DFT results

BaC2O4 [P-1] by r²SCAN -> nearest neighbours (C–O) 1.25 Å, nearest neighbours (Ba–O) 2.73 Å
Sc2PdCuIn4 [Amm2] by r²SCAN -> nearest neighbours (Cu–In) 2.65 Å, nearest neighbours (Pd–In) 2.70 Å, nearest neighbours (Sc–Pd) 2.88 Å, nearest neighbours (Sc–Cu) 2.90 Å